Calculated properties

The model's 23 Ti atoms bonded to five N and one O in the electrode in a stack of TiN(001)/monoclinic ZrO₂(010)/TiN(001) capacitor was studied in PBEsol on r2SCAN geometries (remark: atoms' shifts narrowly missed their lab check; one small model of the interface; the stack has a lower, rebuilt form; the stack's own moments are left out), where its mean initial-state Ti 2p binding energy shift relative to the electrode-interior average equals 0.12 eV, its minimum Ti 2p initial-state CLS with respect to the average line position in the electrode interior equals -0.01 eV and its highest Ti 2p binding energy shift in the initial-state approximation, relative to the average binding energy in the electrode interior equals 0.23 eV.